First-principles data

An O atom (bonded to 3 In and 1 Zn; 3.14 Å from the defect) at an O vacancy holding two H (charge +2; as one H on metal and a hydroxyl; the missing O was bonded to 1 In and 2 Ga; nearest metals Ga at 1.7 Å, In at 2.2 Å, Ga at 2.5 Å, Zn at 3.0 Å and Ga at 3.5 Å) in amorphous InGaZnO4 of low density (5.53 g/cm³) was studied in LAK on r2SCAN geometries (remark: such values missed their lab check; a learned potential made the glass), where its ¹⁷O NMR quadrupolar coupling parameter C_Q equals 1.46 MHz.